Computed values

According to r2SCAN meta-GGA, ordered InGaGeTe1.5Se1.5 (space group Amm2, #38) (remark: doubtful: the cell and its end members may not have kept one structure) has a mixing enthalpy with respect to I4mm InGeGaTe3 and I4mm InGeGaSe3 of 14.45 meV atom⁻¹.

At the r2SCAN meta-GGA level, In2Ge2Ga2TeSe5 (space group Amm2) (remark: doubtful: the cell and its end members may not have kept one structure) shows a mixing enthalpy with respect to I4mm InGeGaTe3 and I4mm InGeGaSe3 of -4.801 meV atom⁻¹.